DFT results

Q: What does r2SCAN+U give for CaLaCoO4 (Cmmm)?
A: The volume is 12 A^3/atom.

Task: estimate the r2SCAN meta-GGA result for Ca2Pt2Zn (C2/c).
Answer: volume 21 A^3/atom

Task: estimate the r2SCAN+U result for Lu5Cr3O12 (P1).
Answer: volume 12 A^3/atom

Task: estimate the r2SCAN meta-GGA result for CoRhPd2Sn4 (Pm).
Answer: volume 19 A^3/atom